Q: What does OFR2 give for trigonal ordered Sn0.25Ge0.125Si0.625 (P3m1, No. 156) (+1.6% biaxial strain in the (0001) plane, other dimensions held)?
A: The mean density of states in a window of roughly ±0.2 eV centred on EF is 0.059 states/eV per atom, the elastic strain energy is 5.659 meV atom⁻¹ and the half-trace of the in-plane stress tensor (compression negative) is 2.643 GPa.

Q: What does HSE12s give for trigonal Zn2AgY3 (P-3m1, No. 164)?
A: The mean density of states in a window of roughly ±0.2 eV centred on EF is 0.694 states/eV per atom.

Q: What does DFT-LDA give for tetragonal ScMgSe2 (P4/mmm, No. 123)?
A: The mean density of states in a window of roughly ±0.2 eV centred on EF is 0.390 states/eV per atom and the mean Fermi velocity ⟨vF⟩ is 6.066 10⁵ m/s.

Task: estimate the DFT (PBEsol) result for ThCr2Si2-type Co2LaSi2.
Answer: mean density of states in a window of roughly ±0.2 eV centred on EF 0.751 states/eV per atom, ħω_p (directional average) 3.990 eV, bare in-plane plasma frequency ωp,ab 3.232 eV, intraband plasma energy for polarisation parallel to the c axis 5.185 eV, direction-averaged ρλ 13.51 10⁻¹⁶ Ω m² and ab-plane ρ × λ 18.25 10⁻¹⁶ Ω m²

Q: What does HSE12s+SOC give for BaScAu2 (P4/mmm)?
A: The mean density of states in a window of roughly ±0.2 eV centred on EF is 0.646 states/eV per atom and the mean Fermi velocity ⟨vF⟩ is 4.431 10⁵ m/s.

Q: What does r2SCAN+rVV10 give for orthorhombic TaHf3C4 (Cmmm, No. 65)?
A: The mean density of states in a window of roughly ±0.2 eV centred on EF is 0.168 states/eV per atom.

Q: What does optB88-vdW give for tetragonal CuNiRuTa (I-4m2, No. 119)?
A: The mean density of states in a window of roughly ±0.2 eV centred on EF is 0.598 states/eV per atom and the mean Fermi velocity ⟨vF⟩ is 3.975 10⁵ m/s.

Q: What does hybrid DFT (HSE06) give for indium monotelluride-II (-2% uniaxial strain along [111])?
A: The mean density of states in a window of roughly ±0.2 eV centred on EF is 0.453 states/eV per atom, the mean Fermi velocity ⟨vF⟩ is 9.916 10⁵ m/s, the elastic strain energy is 1.410 meV atom⁻¹ and the uniaxial stress σ (positive in tension) is -0.542 GPa.

Task: estimate the optB88-vdW result for cubic SnInNb6 (Pm-3, No. 200) (+2% uniaxial strain along [001]).
Answer: mean density of states in a window of roughly ±0.2 eV centred on EF 1.431 states/eV per atom

Q: What does AM05 give for trigonal Ga2Ni3Mn (P-3m1, No. 164) (-0.75% biaxial strain in the (0001) plane)?
A: The mean density of states in a window of roughly ±0.2 eV centred on EF is 0.593 states/eV per atom, the spin polarization around the Fermi energy is -24.01 % and the max. atomic spin moment ms is 3.304 μ_B.

Task: estimate the DFT-LDA result for tetragonal Mo3Ta (P4/nmm, No. 129).
Answer: mean density of states in a window of roughly ±0.2 eV centred on EF 0.454 states/eV per atom

Task: estimate the PBEsol+SOC result for rhombohedral AuBa2 (R-3m, No. 166) (on the lattice of Ba2Pt).
Answer: mean density of states in a window of roughly ±0.2 eV centred on EF 0.980 states/eV per atom and mean Fermi velocity ⟨vF⟩ 3.436 10⁵ m/s

Task: estimate the PBEsol+SOC result for trigonal Y3Sb2Te (P-3m1, No. 164).
Answer: mean density of states in a window of roughly ±0.2 eV centred on EF 0.301 states/eV per atom

Task: estimate the HISS result for MnCoNiMg (F-43m).
Answer: mean density of states in a window of roughly ±0.2 eV centred on EF 0.433 states/eV per atom, spin polarization around the Fermi energy -38.67 % and max. atomic spin moment ms 4.342 μ_B

Task: estimate the hybrid DFT (HSE06) result for Nb2TaC3 (Immm).
Answer: mean density of states in a window of roughly ±0.2 eV centred on EF 0.265 states/eV per atom

Q: What does hybrid DFT (HSE06) give for InAlPSb (P21/m)?
A: The mean density of states in a window of roughly ±0.2 eV centred on EF is 0.219 states/eV per atom.